Computed values

crystal; case; functional; remark; WF shift vs. uncoated substrate (flat-band vacuum-level step) [eV]
uncoated rutile-phase SnO2(110); ordered monolayer of the alcohol C18H38O (R-OH → RO* + H*, R = octadecyl, H* on a surface anion), molecules packed at 4.66 per nm², 2 to a cell; optB88-vdW on rev-vdW-DF2 geometries; "this kind of calculation missed its lab check; sensitive to the slab's thickness; such changes were mostly too negative; protons moved, so the layer isn't quite the equation's product"; -2.17